Computed values

Q: What does r²SCAN give for CoMg14Ca (P-6m2)?
A: The formation enthalpy is 0.1 eV atom⁻¹.

Task: estimate the r²SCAN result for Bi2RhS4 (C2/m).
Answer: formation enthalpy -0.4 eV atom⁻¹

Q: What does r2SCAN+rVV10 give for MnSrC (P4/nmm)?
A: The formation enthalpy is -0.1 eV atom⁻¹.

Task: estimate the r2SCAN+rVV10 result for Co2Te2BrCl (Pmm2).
Answer: formation enthalpy -0.4 eV atom⁻¹

Task: estimate the r2SCAN+rVV10 result for Ba3Ce2ThAs6 (C2/m).
Answer: formation enthalpy -1.5 eV atom⁻¹

Task: estimate the r²SCAN result for GaBa8Ge2 (C2/m).
Answer: formation enthalpy -0.4 eV atom⁻¹

Task: estimate the r²SCAN result for Sc5Co2 (C2/c).
Answer: formation enthalpy -0.1 eV atom⁻¹

Q: What does r²SCAN give for Al3CoSc8 (P63mc)?
A: The formation enthalpy is -0.3 eV atom⁻¹.